Calculated properties

crystal	symmetry	theory	result
alpha-Co2P2O7	P21/c	r²SCAN+U	Co 3d electron count per atom (filled states) 7.2; occupied Co 3d band center relative to the valence band maximum -2.47 eV; P 3p electron count per atom (filled states) 1.1; occupied P 3p band center relative to the valence band maximum -6.24 eV; O 2p electron count per atom (filled states) 5.1; occupied O 2p band center relative to the valence band maximum -3.85 eV
Cr4V2O9	P-3c1	r²SCAN+U	bandgap pressure coefficient α_P -5.5 meV/GPa; theoretical band-gap deformation potential dE_g/d ln V 1.27 eV; theoretical a_V (lowest direct gap) 1.28 eV; volume scaling exponent of the magnetic moment 0.30; bulk modulus −V(∂P/∂V) 231 GPa
α-diselenium dibromide	-	r²SCAN+rVV10	V_zz(Se) -61.1 ×10²¹ V/m²; (V_xx − V_yy)/V_zz at the Se site 0.54; V_zz(Br) 68.6 ×10²¹ V/m²; (V_xx − V_yy)/V_zz at the Br site 0.14; Br NQCC (absolute value) 512 MHz; highest pure quadrupole resonance frequency of bromine 257 MHz
NaPb	I4₁/acd	r²SCAN shifted to the HSE06 gap+SOC	n_∞ 5.57; electronic part of the relative permittivity (ε_el) 31.0; n(589 nm) 2.84; static electronic birefringence 0.366; birefringence Δn at 589 nm 0.379; direct absorption edge (α = 1 μm⁻¹) 0.49 eV
Sc₅Mg₂Rh₂Cu	P4/mbm	r2SCAN	free-carrier plasma energy without interband screening 2.83 eV; lowest of the three principal unscreened plasma energies 2.29 eV; lowest volume plasmon energy E_p 12.07 eV; Q_LSP (−ε′/ε″) at 633 nm 0.31; fraction of incident sunlight absorbed by an opaque specimen 41 %; visible light transmission (VLT) through a 10 nm film 34 %
K₄H₃Cl	Cmmm	r²SCAN+rVV10	effective mass of electrons 0.81 mₑ
GaZr₂(PO₄)₃	R3̄c	r2SCAN	hole effective mass in the ab plane 10 mₑ; c-axis hole effective mass 3.2 mₑ
Zr2VAl	P4/mmm	r2SCAN	real part of the dielectric function at 633 nm 10; imaginary dielectric function ε_2(633 nm) 25